Simulation summary

crystal; theory; remark; activation barrier from the adsorbed reactant [eV]
*CH3N → *CH3 + *N over Mo(110); optB88-vdW//rev-vdW-DF2; the same calculation in rev-vdW-DF2 missed its lab check; 1.55
CCHCH2CCCHCHC* fragmentation step giving CCHCH2CC* + CHCHC* on an Ru(0001) slab; RPBE//rev-vdW-DF2; -; 1.16